ordered LiGa0.5Al0.5TeSe (Pc) by HSE06+D3 → volume per atom 25 Å^3/atom